{"compound": "zinc selenide", "system": "complex of a missing zinc atom and chlorine substituting for selenium, charge -1, atom: Zn with 3 Se at 2.43 to 2.44 Å and 1 Cl at 2.48 Å, 2.5 Å from the defect", "method": "r2SCAN ΔSCF", "remark": "such values missed their lab check, which had only other elements", "ΔE_B(Zn 2p) relative to the perfect crystal [eV]": 0.07, "Zn 2p initial-state CLS vs. defect-free bulk [eV]": -0.09, "final-state relaxation contribution to the Zn 2p BE shift from the perfect-lattice value [eV]": 0.16}
{"compound": "β-Si₃N₄ (0001) surface without adsorbates", "system": "surface N atom (bonded to 2 Si, and to C of the adsorbate; 0.3 Å below the adsorbate-free surface's top heavy atom) beside intact adsorbed Ru(EtCp)2, areal coverage of 0.67 per square nanometer", "method": "HSE06 ΔSCF on r2SCAN+rVV10 geometries", "remark": "its lab check passed, but had no case like this; the surface is metastable, as it has a lower form; partly dissociated, with a bond stretched by over 18%", "N 1s binding energy (referenced to the vacuum level of the adsorbate-free surface, calibrated to one measured line) [eV]": 402.90, "N 1s binding energy shift relative to the substrate peak [eV]": 0.24}
{"compound": "homogeneous gas-phase protolytic reaction between SiHCl₃ and CH₃SH producing SiHCl₂SCH₃ and HCl", "method": "CCSD(T)//ωB97X-D3(BJ)", "remark": "the same calculation in ωB97M-V missed its lab check on activation energies", "ΔH‡ (298 K, singlet path, vs. separated reactants) [kJ mol⁻¹]": 121.3}
{"compound": "amorphous gallium zinc oxide with an atomic Ga:Zn ratio of 1:5", "system": "Zn atom (bonded to 3 O; to 4 O without the defect; 2.50 Å from the defect) at interstitial H (charge -1; as a hydroxyl; nearest metals Zn at 2.2 Å, Zn at 2.3 Å, Zn at 2.3 Å, Zn at 2.4 Å and Zn at 2.5 Å)", "method": "LAK on r2SCAN geometries", "remark": "such values missed their lab check; a learned potential made the glass; it may ionize in a larger cell; metals trap two of the electrons, and in HSE06 such forms are almost never as stable as charge +1", "⁶⁷Zn NMR quadrupolar coupling parameter C_Q [MHz]": -17.6}
{"compound": "homogeneous gas-phase protolytic reaction between ReF₆ and H₂O₂ producing Re(OOH)F₅ and HF", "method": "r2SCAN-D4//ωB97X-D3(BJ)", "remark": "the same calculation in ωB97M-V missed its lab check on activation energies; strong spin-orbit coupling is left out", "activation enthalpy at 298 K relative to the separated reactants on the doublet surface [kJ mol⁻¹]": 35.9}
{"compound": "hydroxylated α-cristobalite SiO₂(101) (single silanols, 4.9 OH/nm²)", "system": "reaction In-O-H* + InMe3 → In-O-InMe2* + CH4 (next cycle's ligand exchange; following O-H* + InMe3 → O-InMe2* + CH4 and then O-InMe2* + H2O → O-InMe(OH)* + CH4 and then O-InMe(OH)* + H2O → O-In(OH)2* + CH4; the grafted In is bonded to one O and one OH of the surface), cell area 1.63 nm²", "method": "r2SCAN+rVV10", "remark": "other bonds change too; the reference surface relaxed to a lower form; the starting fragment isn't quite the equation's", "final length of the In-O bond formed in the reaction [Å]": 2.29}
{"compound": "c-boron nitride", "system": "chlorine at an interstitial site, 1E20 defects/cc, defect charge +1, free-carrier scattering off", "method": "r2SCAN + T-matrix and Boltzmann transport", "remark": "this method missed its lab check on dopants that give free carriers; the defect's scattering is probably a little low; may not be converged in the phonon mesh; rough, as a distortion around the defect is nearly unstable", "lattice thermal conductivity κ_L at room temperature with the defect modeled as a massless force-constant perturbation [W/m·K]": 265}
{"compound": "Ta₂O₅ with an amorphous structure", "system": "reaction Ta-O + H2S → Ta-SH + H-O of one molecule with one Ta-O bond, single reaction site picked for a low TS: breaking bond 2.01 Å, first shell of attacked Ta 5 O, first shell of leaving O 3 Ta, angles to the bond at leaving atom 100° and 141°", "method": "r2SCAN+rVV10", "remark": "this method missed its lab check on reaction energies; a learned potential made the glass; the search is unsure in glasses with a metal; the attacked bond doesn't fully break; the product is barely a minimum", "reaction energy ΔE referenced to the isolated molecule and the bare glass, negative if favorable [eV]": 0.68}
{"compound": "EtOH adsorbed on fluorinated bixbyite Y2O3(111), with 9.3 F per nm²", "system": "molecular adsorbate, areal density 0.52 nm⁻²", "method": "HSE06-D3//r2SCAN+rVV10", "remark": "not checked against measurements; one of several forms of this termination", "ΔE_ads (negative means binding) [eV]": -1.03}
{"compound": "the reaction Cu(P(CH3)3)(acac)* → Cu(acac)* + P(CH3)3* on Al-terminated θ-CuAl2(001) precovered with 1.6 acac per nm²", "system": "1.83 nm² cell, acac: acetylacetonate", "method": "harmonic transition-state theory on r2SCAN+rVV10//rev-vdW-DF2", "remark": "the same calculation in rev-vdW-DF2 missed its lab check on clean surfaces' barriers; the saddle has no imaginary mode on a rigid slab; the surface itself rearranges; any barrier to entering the layer is left out; may be too fast, as any rise to the separated fragments isn't counted", "base-10 logarithm of the reaction probability per incident gas molecule at 300 °C, if not blocked by the layer": 0.0}
{"compound": "amorphous indium zinc oxide with an atomic In:Zn ratio of 1:3", "system": "O atom (neighbours Zn at 1.99 Å (which has 4 O), Zn at 2.00 Å (4 O), Zn at 2.06 Å (4 O), In at 2.20 Å (4 O); 2.74 Å from the defect) at an O vacancy (charge +2; the missing O was bonded to 1 In and 3 Zn; nearest metals Zn at 2.3 Å, Zn at 2.3 Å, Zn at 2.5 Å, In at 2.5 Å and Zn at 3.1 Å)", "method": "LAK ΔSCF on r2SCAN geometries", "remark": "not checked against measurements; a learned potential made the glass; includes a lasting rearrangement of the glass; without the cell's charged background, about 0.2 eV higher per unit of positive charge", "XPS chemical shift ΔE_b of the O 1s level relative to its mean in the defect-free film [eV]": 0.37}
{"compound": "bare monoclinic ZrO2(-111)", "system": "surface Zr atom (bonded to 6 O, and to O of the adsorbate; 1.4 Å below the adsorbate-free surface's top heavy atom; one of 3 alike) beside intact adsorbed W(CO)6, coverage 0.75 per nm²", "method": "r2SCAN ΔSCF on r2SCAN+rVV10 geometries", "remark": "its lab check passed, but had no case like this; its calibration, in a metal, may not carry over; less sure, as electrons probably drifted into a level that the hole pulls down; less sure for a transition metal in a compound", "Zr 3d5/2 binding energy (referenced to the vacuum level of the adsorbate-free surface, calibrated to one measured line) [eV]": 186.74}
{"compound": "gaseous Zr(OMe)4(PH3)⁻", "system": "doublet, anion of: tetramethoxo(phosphine)zirconium", "method": "ωB97X-D3(BJ)", "remark": "the ion is at best metastable", "maximum Hirshfeld spin population on a single methoxide ligand": 0.04, "Hirshfeld ρ_spin(PH₃)": 0.48}
{"compound": "indium phosphide", "system": "complex of selenium substituting for phosphorus and cadmium substituting for indium, charge 0, atom: In with 3 P at 2.54 Å and 1 Se at 2.68 Å, 2.7 Å from the defect", "method": "PBEsol ΔSCF on r2SCAN geometries", "remark": "such values missed their lab check, which had only other elements; one k-point can split like atoms by about 0.3 eV", "ΔE_B(In 3d) relative to the perfect crystal [eV]": 0.24}
{"compound": "diamond-cubic Ge", "space_group": "Fd-3m", "system": "Hg on Ge's site, at the measured lattice, charge 0, spin 1, about C3v symmetry, nucleus: Ge with 4 Ge at 2.45 Å, 6.19 Å from the atom with the most spin, mean of 6 alike", "method": "PBEsol on HSE06 geometries", "remark": "the ground state is unsure; probably depends on the cell's size; sensitive to the k-mesh; the isotropic part lacks core polarization", "isotropic ⁷³Ge hyperfine constant [MHz]": -1.81, "uniaxial part (A∥ − A_iso)/2 of the Ge-73 hyperfine tensor [MHz]": -0.85}
{"compound": "5-layer stack of InSe in AbbA BccB CaaC BccB AbbA stacking", "system": "registry given bottom first, anions in caps", "method": "r2SCAN+rVV10", "unit-cell parameter frozen at the single-layer value [Å]": 4.005}
{"compound": "bilayer of ZrSSe (S-Zr-Se from the bottom) in AbC BcA stacking", "system": "registry given bottom first, anions in caps", "method": "rev-vdW-DF2", "remark": "not checked against measurements", "VBM relative to the vacuum level above [eV]": -6.008, "CBM energy referenced to the top-surface vacuum level [eV]": -5.527}
{"compound": "hydroxylated (1̄11) surface of monoclinic HfO₂ with 2.3 terminal and 2.3 bridging OH groups per nm²", "system": "surface O atom (bonded to H and Hf, and to Si of the adsorbate; accepting an H bond from O; level with the adsorbate-free surface's top heavy atom) beside intact adsorbed SiH3(NEt2), areal coverage of 0.76 per square nanometer", "method": "PBEsol ΔSCF on r2SCAN+rVV10 geometries", "remark": "its lab check passed, but had no case like this", "O 1s binding energy (referenced to the vacuum level of the adsorbate-free surface, calibrated to one measured line) [eV]": 537.66, "O 1s binding energy shift relative to the substrate peak [eV]": 2.32}
{"compound": "bare anatase (101) face of TiO₂", "system": "band of the Mo-O stretch of O bonded to Mo and two Ti (one mode per cell) at the reacting site after the step MoO2Cl2 → MoO2Cl* + Cl*, 1.2 nm² surface cell", "method": "rev-vdW-DF2", "remark": "such values missed their lab check in r2SCAN+rVV10; the product may have lower forms", "harmonic frequency [cm-1]": 755}
{"compound": "amorphous In-Ga-Zn oxide (In:Ga:Zn = 10:1:1)", "system": "In atom (neighbours O at 2.15, 2.18, 2.20 and 2.33 Å; H at 1.74 Å; nearest metal Zn at 3.33 Å; 1.74 Å from the defect) at interstitial H (charge -1; as H on metal; nearest metals In at 1.7 Å, Zn at 2.2 Å, Ga at 3.0 Å, In at 3.1 Å and In at 3.5 Å)", "method": "LAK on r2SCAN geometries", "remark": "such values missed their lab check, which had only other elements; a learned potential made the glass; usually not the lowest form at this charge; includes a lasting rearrangement of the glass", "C_Q (e²qQ/h) of ¹¹⁵In [MHz]": -305, "EFG asymmetry parameter η": 0.35}
{"compound": "beta-gallium oxide", "space_group": "C2/m", "system": "complex of a missing gallium atom and nitrogen substituting for oxygen, CN(Ga site) = 4 O at 1.84 Å on average, CN(O site) = 3 Ga at 1.87 Å on average, total moment 1 μ_B in the +1 charge state and 2 μ_B in the 0 charge state, using the metastable structure of the +1 charge state", "method": "DD-r2SCAN", "remark": "it has rearranged away from the named sites; the same atoms are lower as another defect; one charge is never the lowest (negative U); from an extrapolated curve; such values missed their lab check", "ΔE_rel at q = 0, initial geometry q = +1 [eV]": 4.96}
{"compound": "amorphous InGaZnO4 of low density (5.24 g/cm³)", "system": "O vacancy with one H 3.9 Å away (charge 0; as H on metal; the missing O was bonded to 1 In, 2 Ga and 1 Zn; the metals nearest to the vacant site are In at 2.0 Å, Zn at 2.3 Å, Zn at 2.4 Å, In at 2.6 Å and Zn at 3.5 Å)", "method": "LAK on r2SCAN geometries", "remark": "not checked against measurements; a learned potential made the glass; it may ionize in a larger cell; this form is never the stable one in HSE06", "rms EPR linewidth ΔB_rms (whole pattern, In, Ga and H hyperfine structure) [mT]": 350.4, "standard deviation of the complete electron paramagnetic resonance line shape from hyperfine coupling to all indium, gallium and hydrogen nuclei but the single largest contributor [mT]": 52.2, "fractional spin participation ratio in a supercell of approximately 170 atoms": 0.055}
{"compound": "vacancy-compensated Y-doped Pca2₁ ZrO₂, Y on 12.5% of cation sites and vacancies on 3.12% of O sites", "system": "ε_xx = ε_yy = +2% referred to the polar phase's (111) plane, this phase's own lowest-energy orientation, one SQS realization, Zr₂₈Y₄O₆₂", "method": "GGA-PBEsol", "remark": "not checked against measurements; the best-oriented polar phase is strongly distorted", "minimum pseudocubic lattice parameter [Å]": 5.136, "intermediate pseudocubic lattice parameter [Å]": 5.169, "largest pseudocubic lattice parameter [Å]": 5.303}
{"compound": "vacancy-compensated Gd-doped Pca2₁ Hf₀.₂₅Zr₀.₇₅O₂, Gd on 6.25% of cation sites and vacancies on 1.56% of O sites", "system": "zero stress, single Zr₂₃Hf₇Gd₂O₆₃ SQS, single domain, axis 1 ∥ long axis, axis 3 ∥ P (fluorite reference)", "method": "GGA-PBEsol", "remark": "not checked against measurements", "C11 [GPa]": 351, "C22 [GPa]": 361, "C33 [GPa]": 356, "C23 [GPa]": 122, "C13 [GPa]": 113, "C12 [GPa]": 143}